Computed values

Li2TaNbO6 (R3)
functional: MACE-MPA-0+D3(BJ) (machine-learned potential)
mixing energy relative to LiNbO₃ and LiTaO₃ in the R-3 structure: -1.213 meV atom⁻¹

(11-20) InGaNAs surface (P3m1, trigonal), film 5.6 angstroms in thickness
functional: PET-OMat-S (machine-learned potential)
surface energy per unit area: 0.56 J/m2

MgHg₃Te₄ (I-42m, tetragonal)
functional: DFT-PBEsol
mass density: 6.897 g/cc
mean nearest-neighbor separation: 2.801 Å
unit cell dimension a: 6.491 Å
c-axis lattice parameter: 12.99 Å
average distance d_avg from Hg to the 4 nearest atoms: 2.818 Å

TiPS3 (R-3)
functional: DFT-r2SCAN
remark: doubtful: it includes the strain energy of another functional's geometry
heat of formation: -0.83 eV/atom

(11-20) Zn₃SSeTe surface (P3m1, trigonal), film 8.2 angstroms in thickness
functional: DFT-HSE06
electron affinity (EA): 3.37 eV

V2AlC MAX phase (P63/mmc)
functional: DFT-PBEsol
density of states within about 0.2 eV of the Fermi energy: 0.550 states/eV per atom

HfZrGe₂O₈ (I-4, tetragonal), Al substituting for Ge (AlGe) (site 2 of 2), 1 out of 4
functional: DFT-PBE
net magnetic moment of the simulation cell (spin only): 1 μ_B
largest atomic spin magnetic moment: 0.110 μ_B

SnSi₃Ge₄ (P3m1, trigonal), Bi substituting for Sn (BiSn), 1 out of 4
functional: DFT-PBE
remark: doubtful: it includes the strain energy of another functional's geometry
substitution energy E_sub: 0.87 eV

(110) rutile SnO₂ surface, film 16.8 angstroms in thickness
functional: DFT-PBEsol
electron affinity (EA): 6.70 eV
experimental value: SnO2 (P42/mnm): electron affinity 4.9 eV

epsilon-InSe, atomically thin sheet, number of layers: 1
functional: MACE-MPA-0+D3(BJ) (machine-learned potential)
heat of formation: -0.44 eV/atom

half-Heusler ScAuSn (F-43m), (110) surface, 4.5 Å film
functional: vdW-DF-C09
ionisation energy: 3.99 eV

Ga6PNAs3Sb (P1), Ge substituting for As (site 3 of 3), 1 in 12
functional: DFT (LDA)
density of states within about 0.4 eV of the Fermi energy: 0.114 states/eV per atom

Ga₄TaNb₃O₁₆ (I-42m, tetragonal)
functional: DFT-r2SCAN
harmonic mean of the directional hole effective masses: 1.284 m_0
mixing energy relative to GaNbO₄ and GaTaO₄ in the I-4m2 structure: 0.239 meV atom⁻¹

NbCrP (Pnma, orthorhombic)
functional: PBE+rVV10L
total magnetic moment per atom: 0.48 μ_B/atom

Zr₃TiSe₈ (Pmm2, orthorhombic), atomically thin sheet, number of layers: 1
functional: r2SCAN+D3(BJ)
calculated minimum vertical band gap: 0.881 eV

(001) MoPt2-type VNi₂ surface, film 11.3 angstroms in thickness
functional: DFT-PBE
work function φ: 4.54 eV

BiTeI (P3m1, trigonal), atomically thin sheet, number of layers: 1
functional: PBE+D3(BJ)
remark: doubtful
ionisation energy: 5.91 eV

(110) chalcopyrite MgSiN₂ surface (I-42d, tetragonal), film 6.5 angstroms in thickness
functional: rev-vdW-DF2
electron affinity (EA): 3.21 eV

wurtzite BAs (P63mc), Sn substituting for As, under -2% of biaxial strain in the (0001) plane, 1 in 18
functional: DFT (LDA)
remark: doubtful: it includes the strain energy of another functional's geometry
substitution energy E_sub: 2.23 eV

Ir₂RhCo₉ (P-62m, hexagonal)
functional: revPBE
density of states within about 0.4 eV of the Fermi energy: 1.105 states/eV per atom
spin polarization near the Fermi level: -31.34 %
largest atomic spin magnetic moment: 1.817 μ_B

Ga2AlAs2Sb (I-4m2), (100) surface, 6.3 Å film
functional: PBE+D3(BJ)
remark: doubtful: it includes the strain energy of another functional's geometry
surface energy per unit area: 0.80 J/m2

CrBr₃, atomically thin sheet
functional: vdW-DF2
ionisation energy: 6.30 eV

Nb₂C (P-3m1, trigonal), ε_biaxial = -1%, strain plane (0001)
functional: DFT-PBEsol
unit cell dimension a: 3.079 Å
c-axis lattice parameter: 4.977 Å
experimental value: unstrained Nb2C (Mo2C type, pseudohexagonal, P-3m1): a = 3.128, c = 4.974 Å

NaSi₂N₃ (Cmc2₁, orthorhombic)
functional: DFT-PBEsol
heat of formation: -1.17 eV/atom

TiWMo₂Al₁₂ (P-1, triclinic)
functional: EAM (force field)
bulk modulus B: 63 GPa

InGaPAs (Cm), (010) surface, 8.2 Å film
functional: PBE+D3
calculated minimum vertical band gap: 1.310 eV

PbO, Al substituting for Pb (AlPb) in a sheet, x_Al = 25%
functional: MS2
remark: doubtful
ionisation energy: 2.90 eV

TlI (Fm-3m), (110) surface, 12.6 Å film
functional: PBE0@PBE
calculated energy gap: 3.48 eV
experimental value: bulk TlI (Cmcm): band gap 2.8 eV

WSO₆ (R-3, rhombohedral)
functional: PET-MAD-S 1.6 (machine-learned potential)
Hill shear modulus: 138.4 GPa
Young's modulus E in the Hill approximation: 305.1 GPa
highest Gamma-point phonon wavenumber of the calculated cell: 979.3 cm-1
ν (Hill average): 0.102
longitudinal sound velocity vl (polycrystalline): 6.917 km/s
polycrystalline shear wave velocity: 4.606 km/s

Hf₃InN₄ (Pm-3m, cubic), neutral antisite Hf on the In sublattice (HfIn), 32-atom host supercell, chemical potentials taken from the elemental phases
functional: DFT-PBE
ΔEf: -4.57 eV

Si₂CO₂ (I-4m2, tetragonal), atomically thin sheet, 3-layer-thick film
functional: DFT (LDA)
cleaving energy: 0.24 J/m2

Sr₂TiSnO₆ (I4/m, tetragonal)
functional: revPBE
heat of formation: -2.56 eV/atom